Calculated properties

The F_O-N_O associate in ZnO (charge +1, spin 1/2, about Cs symmetry, nucleus: Zn with 3 O at 1.95 to 1.97 Å and 1 N at 2.03 Å, 2.03 Å from the atom with the most spin, mean of 2 alike) was studied in r2SCAN on HSE06 geometries, where its quadrupole coupling eQVzz/h of ⁶⁷Zn equals 12.7 MHz and its net spin on the atom (in its Voronoi cell) equals 0.055 electrons.

Within PBEsol on HSE06 geometries, the F_i defect in InGaZnO4 [P2/m] (Ga and Zn ordered in rows, charge 0, spin 1/2, about Cs symmetry, nucleus: Zn with 4 O at 1.96 to 1.99 Å, 3.53 Å from the atom with the most spin, mean of 2 alike) (remark: the sign means little, as η is near 1) is found to have a quadrupole coupling eQVzz/h of ⁶⁷Zn of 7.31 MHz.

Within PBEsol on HSE06 geometries, Zn on Si's site in Si2N2O [Cmc21] (charge 0, spin 1, about C1 symmetry, nucleus: Zn with 1 O at 1.82 Å and 3 N at 1.92 to 1.99 Å, part of the defect, 1.95 Å from the atom with the most spin) is found to have a quadrupole coupling eQVzz/h of ⁶⁷Zn of 19.8 MHz and a net spin on the atom (in its Voronoi cell) of 0.088 electrons.

Within PBEsol on HSE06 geometries, the Zn_i defect in Si (charge +1, spin 1/2, about Td symmetry, nucleus: Zn with 10 Si at 2.47 to 2.77 Å, part of the defect and with the most spin) (remark: probably depends on the cell's size) is found to have a quadrupole coupling eQVzz/h of ⁶⁷Zn of 0.00 MHz and a net spin on the atom (in its Voronoi cell) of 0.157 electrons.